Simulation summary

Task: estimate the r2SCAN meta-GGA result for VRu3Si2(0001) surface [P-3m1, trigonal].
Answer: surface energy σ 1.49 J m⁻²

Q: What does r2SCAN meta-GGA give for ordered Rb0.5Li0.5NO3(1 1 1) surface [Pc, monoclinic]?
A: The surface energy σ is 0.17 J m⁻².

Task: estimate the r2SCAN+rVV10 result for V3Tc4Mn(3 1 0) surface [Im-3m, cubic].
Answer: surface energy σ 3.50 J m⁻²

Q: What does r2SCAN meta-GGA give for the (100) surface of LaTaON2 [Pna21]?
A: The surface energy σ is 1.51 J m⁻².

Task: estimate the r2SCAN+rVV10 result for CsEuYF7(0 1 0) surface [Cm, monoclinic].
Answer: surface energy σ 1.00 J m⁻²

Q: What does r2SCAN meta-GGA give for ordered HfNbMn3Ga0.5Al0.5(11-20) surface [P3m1, trigonal]?
A: The surface energy σ is 2.11 J m⁻².

Q: What does r2SCAN meta-GGA give for NaCa2YFe2Nb2O12(1 1 1) surface [Cc, monoclinic]?
A: The surface energy σ is 1.18 J m⁻².

Q: What does r2SCAN meta-GGA give for Y4N2Se2S(3 1 -2) surface [C2/m, monoclinic]?
A: The surface energy σ is 0.72 J m⁻².

Q: What does r2SCAN meta-GGA give for Sr2AlGeRu2O10(0 1 1) surface [P2/c, monoclinic]?
A: The surface energy σ is 1.15 J m⁻².

Q: What does r2SCAN+U give for MnSnO4(0 1 0) surface [P2_1/c, monoclinic]?
A: The surface energy σ is 1.43 J m⁻².

Task: estimate the r2SCAN meta-GGA result for Ba3CdZnSc2As2O5(1 0 0) surface [I-4m2, tetragonal].
Answer: surface energy σ 0.88 J m⁻²

Task: estimate the r2SCAN meta-GGA result for the (100) surface of CrTa17N9 [Cm].
Answer: surface energy σ 3.13 J m⁻²

Q: What does r2SCAN meta-GGA give for the (111) surface of La4Fe6O15 [Cm] (remark: may be polar)?
A: The surface energy σ is 1.07 J m⁻².

Q: What does r2SCAN meta-GGA give for Ca6Pt5RhF24(1 0 -1) surface [P-1, triclinic]?
A: The surface energy σ is 0.48 J m⁻².

Task: estimate the r2SCAN+U result for orthorhombic TmFeO3(1 0 0) surface.
Answer: surface energy σ 1.45 J m⁻²

Q: What does r2SCAN+U give for CrMo2F9(0 1 0) surface [Cmcm, orthorhombic]?
A: The surface energy σ is 0.76 J m⁻².

Q: What does r2SCAN meta-GGA give for ThZr2Fe9(02-21) surface [R-3m, rhombohedral]?
A: The surface energy σ is 2.16 J m⁻².

Q: What does r2SCAN+U give for Mg2FeOsO6(10-17) surface [R3, rhombohedral] (remark: may be polar)?
A: The surface energy σ is 1.40 J m⁻².

Q: What does r2SCAN meta-GGA give for wurtz-stannite Ag2CdGeS4(1 2 0) surface (remark: perhaps lowered by a distortion)?
A: The surface energy σ is 0.25 J m⁻².

Q: What does DFT (PBEsol) give for NbN(10-11) surface [P-62m, hexagonal]?
A: The surface energy σ is 2.54 J m⁻².

Task: estimate the r2SCAN meta-GGA result for Ti5Si(11-20) surface [R32, rhombohedral].
Answer: surface energy σ 2.14 J m⁻²

Q: What does r2SCAN meta-GGA give for the (0001) surface of Ge2Sb [R-3m]?
A: The surface energy σ is 0.04 J m⁻².

Q: What does r2SCAN meta-GGA give for the (111) surface of NaBa2BrO6 [Fm-3m]?
A: The surface energy σ is 0.79 J m⁻².

Task: estimate the r2SCAN meta-GGA result for HfTi4Mn2(01-12) surface [R-3m, rhombohedral].
Answer: surface energy σ 1.93 J m⁻²

Q: What does r2SCAN meta-GGA give for the (112) surface of Nb4BeSi [P4/mcc]?
A: The surface energy σ is 2.67 J m⁻².

Task: estimate the r2SCAN meta-GGA result for V2Fe4BeSi(11-20) surface [R-3m, rhombohedral] (no spin).
Answer: surface energy σ 3.40 J m⁻²

Task: estimate the DFT (PBEsol) result for the (101) surface of ZrReN2 [Pnma] (remark: perhaps lowered by a distortion).
Answer: surface energy σ 1.76 J m⁻²

Task: estimate the r2SCAN meta-GGA result for the (20-1) surface of LiAgF4 [C2/c].
Answer: surface energy σ 0.38 J m⁻²

Q: What does r2SCAN meta-GGA give for the (411) surface of MnFe8 [I4/mmm]?
A: The surface energy σ is 2.50 J m⁻².

Q: What does r2SCAN+U give for Cu2NiCl6(2 0 -1) surface [C2/m, monoclinic]?
A: The surface energy σ is 0.06 J m⁻².

Q: What does r2SCAN meta-GGA give for the (11-20) surface of CrSn [R3]?
A: The surface energy σ is 0.68 J m⁻².

Task: estimate the r2SCAN meta-GGA result for SrCoP(1 1 4) surface [I4_1md, tetragonal].
Answer: surface energy σ 0.81 J m⁻²